Calculated properties

GFN1-xTB (tight binding) gives As1 Ga6 P5 (space group Pmm2, orthorhombic) (ε_biax = +1.6% in the (100) plane) an energy relative to the unstrained structure of 4.850 meV/atom and a mean biaxial stress (tension positive) of 2.112 GPa.
GFN1-xTB (tight binding) predicts that Mo1 S2 Se2 W1 (space group P-6m2, hexagonal) (+0.5% strain applied along the [1-100] axis) (remark: doubtful: it relaxed to a cell whose proportions differ from the given one's by over 8%) has an energy relative to the unstrained structure of 0.219 meV/atom and a tension-positive uniaxial stress of 0.778 GPa.
PET-OMAD-S+D3(BJ) (machine-learned potential) gives Ga1 In1 Se1 Te1 (space group R3m, rhombohedral) (ε_biax = -3% in the (0001) plane) an energy relative to the unstrained structure of 13.93 meV/atom and a mean biaxial stress (tension positive) of -2.888 GPa.
PET-OMAD-S (machine-learned potential) gives InGaAsSb (space group Pm) (+4.5% shear strain between [100] and [010]) an energy relative to the unstrained structure of 4.736 meV/atom and a shear stress τ of 1.166 GPa.
SevenNet-l3i5 (machine-learned potential) predicts that C2 Hf1 N2 Ta3 (space group P3m1, trigonal) (-0.8% strain applied along the [0001] axis) has an energy relative to the unstrained structure of 0.825 meV/atom and a tension-positive uniaxial stress of -2.746 GPa.
PBEsol gives Mo1 O6 W1 (space group P4cc, tetragonal) (ε_biax = -2% in the (110) plane) an energy relative to the unstrained structure of 8.392 meV/atom and a mean biaxial stress (tension positive) of -5.516 GPa.
PET-OMat-S+D3(BJ) (machine-learned potential) predicts that O10 Ta3 V1 (space group Pm, monoclinic) (ε_biax = +1.6% in the (001) plane) has an energy relative to the unstrained structure of 5.366 meV/atom and a mean biaxial stress (tension positive) of 3.691 GPa.
PET-MAD-S 1.6+D3(BJ) (machine-learned potential) predicts that a sheet of WSTe (-1% biaxial strain in its plane) has an energy relative to the unstrained structure of 3.221 meV/atom and an average in-plane stress (tensile positive) of -1.664 N/m.
r²SCAN predicts that In1 N4 Sc2 Y1 (space group I4/mmm, tetragonal) (-2.4% strain applied along the [110] axis) has an energy relative to the unstrained structure of 7.615 meV/atom and a tension-positive uniaxial stress of -8.054 GPa.
PET-MAD-S 1.6 (machine-learned potential) predicts that CaOsO3 (space group I4/mcm) (+2.25% uniaxial strain along [110]) has an energy relative to the unstrained structure of 3.257 meV/atom and a tension-positive uniaxial stress of 3.868 GPa.
PET-OMat-S (machine-learned potential) predicts that a 2D form of plumbous oxide (PbO) (+1.5% equibiaxial in-plane strain) has an energy relative to the unstrained structure of 1.981 meV/atom and an average in-plane stress (tensile positive) of 0.581 N/m.
PET-OMAD-S (machine-learned potential) predicts that Cu1 Sn6 Ti10 (space group P-31m, trigonal) (shear strain of +3% between the [1-100] and [11-20] directions) has an energy relative to the unstrained structure of 2.823 meV/atom and a shear stress τ of 1.687 GPa.
PET-OMat-S (machine-learned potential) gives lithium calcium orthosilicate (Li2CaSiO4) (space group P3_121, trigonal) (+2.4% strain applied along the [0001] axis) an energy relative to the unstrained structure of 3.305 meV/atom and a tension-positive uniaxial stress of 3.937 GPa.
SevenNet-l3i5 (machine-learned potential) predicts that C5 Si4 Sn1 (space group R3m, rhombohedral) ((0001) in-plane biaxial strain of +1%, no out-of-plane cell relaxation) has an energy relative to the unstrained structure of 3.754 meV/atom and a mean biaxial stress (tension positive) of 5.105 GPa.
MACE-MPA-0+D3(BJ) (machine-learned potential) gives CdSnO3 (space group R32) (+1.5% biaxial strain in the (11-20) plane) an energy relative to the unstrained structure of 3.348 meV/atom and a mean biaxial stress (tension positive) of 2.686 GPa.
PBE+D3(BJ) predicts that S4 Ti1 Zr1 (space group P-3m1, trigonal) (shear strain of +1.8% between the [0001] and [1-100] directions) has an energy relative to the unstrained structure of 0.320 meV/atom and a shear stress τ of 0.275 GPa.
Stillinger-Weber (force field) gives Zn5S2Se2Te (space group I-4m2) (+3% uniaxial strain along [001]) an energy relative to the unstrained structure of 3.991 meV/atom and a tension-positive uniaxial stress of 1.861 GPa.
MEAM (force field) gives Fe3 Mn2 Ni5 (space group P2/m, monoclinic) (ε_biax = +1.5% in the (001) plane) (remark: doubtful: it relaxed to a cell whose proportions differ from the given one's by over 8%) an energy relative to the unstrained structure of 4.324 meV/atom and a mean biaxial stress (tension positive) of 3.905 GPa.
PET-OMAD-S (machine-learned potential) predicts that Al2 As4 In1 Sc1 (space group P3m1, trigonal) (ε_biax = -0.75% in the (0001) plane) has an energy relative to the unstrained structure of 0.924 meV/atom and a mean biaxial stress (tension positive) of -0.787 GPa.
rev-vdW-DF2 gives Mo1 Se1 Te1 (space group P-6m2, hexagonal) (ε_biax = +1% in the (0001) plane) an energy relative to the unstrained structure of 2.353 meV/atom and a mean biaxial stress (tension positive) of 1.734 GPa.
CHGNet 0.3.0 (machine-learned potential) predicts that O4 Si1 Sn1 (space group Cmmm, orthorhombic) (-0.8% strain applied along the [100] axis) has an energy relative to the unstrained structure of 0.733 meV/atom and a tension-positive uniaxial stress of -2.927 GPa.
GFN1-xTB (tight binding) gives Al1 Ga5 P6 (space group P3m1, trigonal) (ε_biax = +1% in the (0001) plane) an energy relative to the unstrained structure of 2.136 meV/atom and a mean biaxial stress (tension positive) of 1.495 GPa.
MACE-MPA-0 (machine-learned potential) gives C2 Hf1 Ta1 (space group Cm, monoclinic) (ε_biax = -1% in the (001) plane) an energy relative to the unstrained structure of 5.464 meV/atom and a mean biaxial stress (tension positive) of -7.543 GPa.
optB88-vdW gives Mg1 O4 Zn3 (space group P3m1, trigonal) (ε_biax = -1.2% in the (11-20) plane) an energy relative to the unstrained structure of 1.889 meV/atom and a mean biaxial stress (tension positive) of -1.921 GPa.
MACE-MPA-0 (machine-learned potential) predicts that La2 Ni1 O6 Sn1 (space group P2_1/c, monoclinic) (ε_biax = +1% in the (001) plane) has an energy relative to the unstrained structure of 1.693 meV/atom and a mean biaxial stress (tension positive) of 2.029 GPa.
SevenNet-l3i5 (machine-learned potential) gives Co1 Pt2 Si6 (space group I4/mmm, tetragonal) (shear strain of +2.25% between the [100] and [001] directions) an energy relative to the unstrained structure of 0.773 meV/atom and a shear stress τ of 0.744 GPa.
PET-OMat-S (machine-learned potential) predicts that Ge1 N8 Si5 (space group Pm, monoclinic) (ε_biax = -1.6% in the (001) plane) has an energy relative to the unstrained structure of 7.690 meV/atom and a mean biaxial stress (tension positive) of -7.155 GPa.
PET-OMat-S (machine-learned potential) gives F1 H3 Na4 (space group Pm-3m, cubic) (+1% strain along the [110] axis, no transverse cell relaxation) an energy relative to the unstrained structure of 0.253 meV/atom and a tension-positive uniaxial stress of 0.579 GPa.
MACE-MPA-0 (machine-learned potential) predicts that Au1 Ni1 Sn8 (space group C222, orthorhombic) (-1.5% strain applied along the [010] axis) has an energy relative to the unstrained structure of 0.995 meV/atom and a tension-positive uniaxial stress of -0.856 GPa.
PET-OMat-S+D3(BJ) (machine-learned potential) gives S3 Se1 Sn1 Zr1 (space group P3m1, trigonal) (-0.75% strain applied along the [1-100] axis) an energy relative to the unstrained structure of 0.470 meV/atom and a tension-positive uniaxial stress of -0.876 GPa.
PBE predicts that a 2D form of plumbous chloride (PbCl2) (+1% uniaxial strain along the shortest lattice vector, other dimensions fixed) has an energy relative to the unstrained structure of 0.304 meV/atom and a uniaxial stress (tension positive) of 0.173 N/m.
r²SCAN predicts that TiPt3Si4 (space group Pm) (-2.25% biaxial strain in the (001) plane, other dimensions held) (remark: doubtful) has an energy relative to the unstrained structure of 19.97 meV/atom.